[Boltzmann transport with scattering in proportion to the density of states (r2SCAN's bands fitted to HSE06's, with spin-orbit coupling)] rhombohedral ScRhSe₃ (R3c, no. 161), temperature: 600, bands: hse06: undoped Seebeck coefficient at 600 K (scattering rate proportional to the DOS) = 264 μV/K
[Boltzmann equation in r2SCAN] triclinic CuAgP₄ (P1̄, no. 2), temperature: 300: r2SCAN BTE lattice thermal conductivity at 300 K, averaged over x, y and z = 1.09 W/mK, mean phonon Γ/ω at 300 K (r2SCAN BTE) = 4.90 %, fractional contribution of intermode tunnelling to κph at T = 300 K from the phonon Boltzmann equation in r2SCAN = 16.00 %
[r2SCAN meta-GGA] tetragonal ZrNbC₂ (P4/nmm, no. 129), spin-orbit: if heavy: α²F-weighted log-average phonon energy from r2SCAN, including any correction for SOC = 19.7 meV, clean-limit London penetration depth (r2SCAN, with any spin-orbit correction) = 54 nm, intrinsic coherence length ξ0 (r²SCAN, SOC-corrected where applicable) = 23 nm, r2SCAN Fermi-surface spread of the superconducting gap Δk, including any spin-orbit correction = 59 %, electron–phonon coupling constant times mean square phonon energy (r2SCAN, including any spin–orbit correction) = 1352 meV²
[r2SCAN meta-GGA] trigonal InSnTaO₆ (P321, no. 150): compression modulus = 182 GPa